compound, case, functional, remark, ligand-uptake reaction energy [eV]
fluorinated (-111) surface of monoclinic HfO2 with 18.3 F atoms per nm², "reaction Hf* + THF(g) → Hf(THF)* at a top Hf atom (originally bonded to 6 F; already out on the surface, 6.3 Å from its lattice site), 1.31 nm² supercell with the surface rebuilt", rev-vdW-DF2//r2SCAN+rVV10, "not checked against measurements; a state may be metastable; the surface has many rebuilt forms, and lower ones may exist; the surface is metastable, as it has a lower form", -1.38